* trigonal HfPtAl (space group P31m, trigonal), neutral Pt-on-Al antisite, 27-atom cell: HSE06 density of states within about 0.4 eV of the Fermi energy 0.372 states/eV per atom
* (001) tetragonal Ba₂NiO₄ surface (space group I4/mmm, tetragonal), 19.3 Å film: r²SCAN surface energy per unit area 0.34 J/m²
* (100) tetragonal Pt₂AgZn₂ surface (space group P4/mbm, tetragonal), 7.3 Å film: SCAN+rVV10 (remark: doubtful: the k-mesh, or the interpolation on it, may be too coarse) work function Φ 4.90 eV
* cubic Cr₃As (space group Pm-3n, cubic): OFR2 density of states within about 0.4 eV of the Fermi energy 0.871 states/eV per atom
* orthorhombic Ru₂PtAl₃ (space group Cmmm, orthorhombic): r²SCAN density of states within about 0.4 eV of the Fermi energy 0.305 states/eV per atom
* hexagonal SrAuAs (space group P-6m2, hexagonal), neutral As self-interstitial, 36-atom cell: PBEsol max. displacement of host atoms 0.946 Å
* cubic Ca₆Sn₂NS (space group Fm-3m, cubic), Sr substitutional on Ca, 1 in 18: BEEF-vdW density of states within about 0.4 eV of the Fermi energy 0.515 states/eV per atom
* Ti2NbB4 (space group Immm): PBEsol (remark: without LO-TO splitting) highest-frequency Γ mode without LO–TO splitting 797 1/cm
* monoclinic BaSb₃ (space group C2/m, monoclinic), Ge substitutional on Sb (3-fold site), 1 in 24: r²SCAN substitution energy 0.30 eV
* Cd3Hg2SeTe4 (space group Imm2), (100) surface, 6.8 Å film: HSE06 surface energy per unit area 0.21 J/m²
* trigonal Sc₃SnCN (space group P-3m1, trigonal), O substitutional on N, 1 in 6: PBEsol density of states within about 0.4 eV of the Fermi energy 0.338 states/eV per atom
* InGa3AsSb3 (space group R3m), neutral Ga-on-In antisite, 32-atom cell, from the pure elements: PET-MAD-S 1.6 (machine-learned potential) defect formation enthalpy ΔHf -0.17 eV
* MnRh3Pt (space group P21/m), (010) surface, 3.8 Å film: PBEsol (remark: not the ground state) work function Φ 5.14 eV
* TiPt3, (100) film, about 8 Å thick, with Ni for the outermost Pt: r²SCAN work function Φ 4.06 eV
* Au3Cu4 (space group Fmmm): EAM (force field) V/N 14.2 Å3/atom
* (100) ramsdellite titanium dioxide surface (space group Pnma, orthorhombic), 14.1 Å film: HSE06 (remark: doubtful: it includes the strain energy of another functional's geometry) surface energy per unit area 0.53 J/m²; vs experiment: TiO2 (rutile, P42/mnm): mean surface energy 2.2 J/m² (surface enthalpy)